optB86b-vdW run on TiRhPdGa [I-4m2] finished: density of states N(E) averaged over approximately EF ± 0.4 eV = 0.604 states/eV per atom
r2SCAN meta-GGA run on HfPtGa [P-62c], substitutional In on the Ga site (InGa), 1 in 12 finished: density of states N(E) averaged over approximately EF ± 0.4 eV = 0.290 states/eV per atom
DFT (PBEsol) run on Ta4NbMo2C7 [Cm], Cr substituting for Mo (site 1 of 2), 1 in 6 finished: density of states N(E) averaged over approximately EF ± 0.4 eV = 0.400 states/eV per atom, DOS spin polarization near EF = 3.80 %, total spin magnetic moment of the cell = 1.652 μB, maximum spin magnetic moment on a single atom = 1.631 μB
HSE06 hybrid DFT run on C54-titanium disilicide finished: density of states N(E) averaged over approximately EF ± 0.4 eV = 0.282 states/eV per atom
r2SCAN meta-GGA run on MgCu2O3 [Pmmn] finished: density of states N(E) averaged over approximately EF ± 0.4 eV = 0.338 states/eV per atom
HSE06 hybrid DFT run on NiAs-type PtSn [P63/mmc], Mn substituting for Pt, 25% Mn finished: density of states N(E) averaged over approximately EF ± 0.4 eV = 0.347 states/eV per atom, DOS spin polarization near EF = 1.46 %, total spin magnetic moment of the cell = 4.01 μB, maximum spin magnetic moment on a single atom = 4.304 μB
HSE06 hybrid DFT run on trinickel boride [P1], substitutional Fe on the Ni site (FeNi) (next to 3 B and 10 Ni), 1 in 24 finished: density of states N(E) averaged over approximately EF ± 0.4 eV = 0.314 states/eV per atom, DOS spin polarization near EF = -11.84 %, total spin magnetic moment of the cell = 11.39 μB, maximum spin magnetic moment on a single atom = 3.228 μB
r2SCAN+rVV10 run on LaNiO3 [Imma], neutral Li interstitial (Li_{i}), 40-atom cell finished: density of states N(E) averaged over approximately EF ± 0.4 eV = 0.116 states/eV per atom, DOS spin polarization near EF = 94.78 %, total spin magnetic moment of the cell = 9 μB, maximum spin magnetic moment on a single atom = 1.156 μB
r2SCAN meta-GGA run on Sc3SeS2 [Immm] finished: density of states N(E) averaged over approximately EF ± 0.4 eV = 0.546 states/eV per atom
HSE06 hybrid DFT run on Y8ZnP3Te4 [R-3m], neutral Te vacancy (VTe) (site 1 of 2), 32-atom cell finished: density of states N(E) averaged over approximately EF ± 0.4 eV = 0.437 states/eV per atom
r2SCAN meta-GGA run on Ti3NbMoAl3 [P4mm], substitutional Ge on the Al site (GeAl) (next to 4 Al, 4 Nb and 4 Ti), 1 in 12 finished: density of states N(E) averaged over approximately EF ± 0.4 eV = 0.842 states/eV per atom
HSE06 hybrid DFT run on Si5C [P2/m], neutral Si vacancy (VSi) (site 5 of 5), 48-atom cell finished: density of states N(E) averaged over approximately EF ± 0.4 eV = 0.069 states/eV per atom
SG4 run on Pd3In2S2 [R-3m], Se substituting for S, 1 in 8 finished: density of states N(E) averaged over approximately EF ± 0.4 eV = 0.425 states/eV per atom
DFT-LDA run on Au4Cu [I4/mmm], substitutional Pd on the Au site (PdAu) (next to 8 Au and 4 Cu), 1 in 20 (remark: doubtful: the k-mesh, or the interpolation on it, may be too coarse) finished: density of states N(E) averaged over approximately EF ± 0.4 eV = 0.262 states/eV per atom
DFT (PBEsol) run on Ba2InGa3 [Fmmm], neutral Ga vacancy (site 2 of 2), 24-atom cell finished: density of states N(E) averaged over approximately EF ± 0.4 eV = 0.671 states/eV per atom
DFT (PBEsol) run on SnGe4 [Cm] finished: density of states N(E) averaged over approximately EF ± 0.4 eV = 0.064 states/eV per atom
r2SCAN meta-GGA run on Ca2Au4Zn3Sn [P-4m2], neutral antisite Ca on the Zn sublattice (CaZn) (5-fold site), 30-atom cell finished: density of states N(E) averaged over approximately EF ± 0.4 eV = 0.371 states/eV per atom
vdW-DF-cx run on W2TiSiC4 [P3m1], substitutional N on the C site (NC) (next to 4 W), 1 in 16 (remark: doubtful: the average over energy may be far from the value at the Fermi level itself, and can even change the other way) finished: density of states N(E) averaged over approximately EF ± 0.4 eV = 0.412 states/eV per atom
DFT (PBEsol) run on ScTi7In2C4P2 [Aem2], far pair finished: density of states N(E) averaged over approximately EF ± 0.4 eV = 0.525 states/eV per atom
HSE06 hybrid DFT run on TiV3O8 [P1] finished: density of states N(E) averaged over approximately EF ± 0.4 eV = 0.000 states/eV per atom, maximum spin magnetic moment on a single atom = 0.835 μB
r2SCAN+SOC run on HfTa3C2As2 [P3m1], substitutional Pb on the As site (PbAs) (next to 3 Hf and 3 Ta), 1 in 8 finished: density of states N(E) averaged over approximately EF ± 0.4 eV = 0.256 states/eV per atom
r2SCAN+rVV10 run on W5Mo3 [P4/mmm], neutral W vacancy (VW) (site 1 of 3), 32-atom cell finished: density of states N(E) averaged over approximately EF ± 0.4 eV = 0.542 states/eV per atom
r2SCAN meta-GGA run on Sr2Pt3AgGe4 [C222] finished: density of states N(E) averaged over approximately EF ± 0.4 eV = 0.427 states/eV per atom
DFT (PBEsol) run on Ni3Fe [Cm], neutral O interstitial (O_{i}), 32-atom cell finished: density of states N(E) averaged over approximately EF ± 0.4 eV = 1.088 states/eV per atom, DOS spin polarization near EF = -53.62 %, total spin magnetic moment of the cell = 35.59 μB, maximum spin magnetic moment on a single atom = 2.686 μB
BLYP run on β-LiPb [Pm-3m] finished: density of states N(E) averaged over approximately EF ± 0.4 eV = 0.349 states/eV per atom
AM05 run on Sc6Ir5 [Immm] finished: density of states N(E) averaged over approximately EF ± 0.4 eV = 0.424 states/eV per atom
r2SCAN+SOC run on Mg4Au3Bi [R-3m], substitutional Pt on the Au site (PtAu) (8-fold site), 8.33% Pt finished: density of states N(E) averaged over approximately EF ± 0.4 eV = 0.283 states/eV per atom
BEEF-vdW run on Co5Ni4 [I4/mmm], substitutional Au on the Co site (AuCo) (next to 8 Co and 4 Ni), 1 in 15 finished: density of states N(E) averaged over approximately EF ± 0.4 eV = 1.050 states/eV per atom, DOS spin polarization near EF = -67.40 %, maximum spin magnetic moment on a single atom = 1.687 μB
HSE06 hybrid DFT run on Mn6BGe2 [P31m], neutral antisite Mn on the Ge sublattice (MnGe), 27-atom cell finished: density of states N(E) averaged over approximately EF ± 0.4 eV = 0.329 states/eV per atom, DOS spin polarization near EF = -51.81 %, total spin magnetic moment of the cell = 66.48 μB, maximum spin magnetic moment on a single atom = 4.038 μB
TM run on Pt5Se6Te4 [P-3m1], substitutional Nb on the Pt site (NbPt) (next to 3 Se and 3 Te), 1 in 20 finished: density of states N(E) averaged over approximately EF ± 0.4 eV = 0.377 states/eV per atom
HISS run on RuNiCu [P3m1] finished: density of states N(E) averaged over approximately EF ± 0.4 eV = 0.654 states/eV per atom
r2SCAN+D4 run on Ca2Ag4ZnGa3 [P-4m2] finished: density of states N(E) averaged over approximately EF ± 0.4 eV = 0.436 states/eV per atom